1. AsSe2 (#5): r²SCAN+rVV10 (remark: without LO-TO splitting) highest phonon wavenumber at q = 0 (without LO–TO splitting) 278 1/cm
2. InCrSe3 (Pnma): r²SCAN+rVV10 (remark: without LO-TO splitting) highest phonon wavenumber at q = 0 (without LO–TO splitting) 277 1/cm